Computed values

Ge3Si3N8 [Pm]
functional: PBE0@PBE
computed E_gap: 5.58 eV